Computed values

- layer of adsorbed PF₃ on β-Mo₂N(001) with mixed Mo/N termination, lateral cell area: 1.08 nm²: rev-vdW-DF2 (remark: a forced packing, past saturation) work function at an adsorbate density of 6.5 nm⁻² 4.91 eV, Bader net charge per adsorbed species (mean) at 6.5/nm² -0.19 e
- AlCl3 adsorbed on bare β-Si3N4(0001), coverage 0.67 per nm², intact: rev-vdW-DF2//r2SCAN+rVV10 (remark: not checked against measurements; the surface is metastable, as it has a lower form; at best metastable, as a reacted form is lower in r2SCAN+rVV10) binding energy relative to ½ Al₂Cl₆ (negative = more stable than ½ Al₂Cl₆) -3.20 eV
- CH₃CH₂C(O)CHCCHC adsorbed on the Ru (0001) facet: RPBE//rev-vdW-DF2 (remark: the same calculation in rev-vdW-DF2 missed its lab check) formation energy E_f with respect to gaseous CH₄, H₂O and H₂ 8.35 eV
- gaseous IrI(CO), name: carbonyliodoiridium: ωB97M-V//ωB97X-D3(BJ) (remark: a ground state's spin is unsure) relative electronic energy of the singlet (triplet = 0) 0.16 eV
- hydroxylated rutile SnO2(110), with 4.7 terminal OH and 4.7 bridging OH per nm², (dimethylamino)trimethylsilane adsorbed, 1.29 nm² cell: rev-vdW-DF2//r2SCAN+rVV10 (remark: not checked against measurements; a lower, reacted state exists; sensitive to the slab's thickness) energy of molecular adsorption, with negative values meaning bound -0.72 eV
- neutral Cl atom interacting with a neutral Lu atom in vacuum, spin treatment: unrestricted, state: lowest found: scalar-relativistic r2SCAN total spin squared ⟨S²⟩ at an interatomic distance of 1.3 Å 0.00, total spin squared ⟨S²⟩ at an interatomic distance of 1.4 Å 0.00, total spin squared ⟨S²⟩ at an interatomic distance of 1.5 Å 0.00, total spin squared ⟨S²⟩ at an interatomic distance of 1.6 Å 0.00, total spin squared ⟨S²⟩ at an interatomic distance of 1.8 Å 0.00, total spin squared ⟨S²⟩ at an interatomic distance of 2 Å 0.00
- gas-phase dissociation InF3(NHMe2)⁺ (in loosely held pieces) → InF3 + HNMe2⁺: ωB97M-V//ωB97X-D3(BJ) (remark: not checked against measurements) ΔE_diss(0 K) 0.63 eV
- amorphous In-Ga-Zn oxide (In:Ga:Zn = 2:1:2), In atom (bonded to 6 O at 2.11 to 2.34 Å), defect-free, quenched sample 4: HSE06 on r2SCAN geometries (remark: such values missed their lab check, which had only other elements; a learned potential made the glass) nuclear quadrupole interaction constant C_Q(¹¹⁵In) 197 MHz